rev-vdW-DF2 gives AlF(ads) on IrAl(110), mixed Al–Ir termination (in-plane cell area 1.02 nm²) (remark: not checked against measurements) an average binding energy per adsorbate at 11.7 per nm², with negative meaning bound of -2.59 eV.

r²SCAN gives an O vacancy in amorphous InGaZnO4 (cooled at 3 K/ps) (168-atom sample no. 1, Fermi level at the conduction band minimum, against ½O2) (remark: a learned potential made the glass; not checked against measurements) a ΔE_f(min) + ΔE_m(long-range) for charge state +2 of 3.46 eV.

ωB97M-V with measured sublimation enthalpies gives the reaction Ir(MeCp)(chd)(g) + 15/2 H2(g) → Ir(s) + C6H6(g) + 6 CH4(g) (chd: 1,3-cyclohexadiene) (remark: this method missed its lab check) a ΔH(298 K) of reaction of -6.37 eV.

transition-state theory with Eckart tunneling on PBE0-D3(BJ)//ωB97X-D3(BJ) gives the vapor-phase ligand metathesis of GeCl₄ with SiH₂I₂ giving GeCl₃I and SiH₂ClI (remark: not checked against measurements) a log10 rate constant (cm3 molecule-1 s-1, 100 °C, high-P limit) of -33.5, a log10 rate constant (cm3 molecule-1 s-1, 200 °C, high-P limit) of -29.6, a log10 rate constant (cm3 molecule-1 s-1, 300 °C, high-P limit) of -27.0 and a log10 rate constant (cm3 molecule-1 s-1, 400 °C, high-P limit) of -25.2.

HSE06 on r²SCAN+rVV10 geometries predicts that tetragonal (P42/nmc) Hf0.5Zr0.5O2 with La on 12.5% of the cation sites, Ce on 6.25% of the cation sites and compensating vacancies on 3.12% of the O sites (stress-free, one quasi-random Hf13Zr13La4Ce2O62 cell) (remark: not checked against measurements; the tetragonal cell is distorted, and is tetragonal only on average) has a calculated E_gap (counting any defect levels) of 3.54 eV.

r²SCAN predicts that interstitial Cl in amorphous In2O3 (charge -1, as a chloride ion, with Cl bonded to In at 2.52 Å, In at 2.68 Å, In at 2.81 Å) (remark: a learned potential made the glass) has a harmonic wavenumber of the highest localised defect vibration (host immobilised) of 260 cm⁻¹ and a net charge on that Cl (Bader partitioning) of -0.66 e.

r²SCAN gives wurtzite-structure AlN containing 25 at.% magnesium and 25 at.% titanium relative to total cations (fully relaxed, single Al₂₄Mg₁₂Ti₁₂N₄₈ SQS) a c-axis longitudinal speed of sound under open-circuit conditions of 8.66 km s⁻¹.

r²SCAN predicts that cleavage fracture along a (101̄0) sheet of He_i defects in AlN in P6₃mc (wurtzite-type, He sheet concentration 1.62 nm⁻², i.e. 1 per 4 (1×1) cells of the plane, no net charge, original interplanar gap of 1.79 Å at the cut, each half ending in Al and N, He at the surface following cleavage and relaxation) (remark: the guest has left the surface) has a He Bader charge of 0.00 e.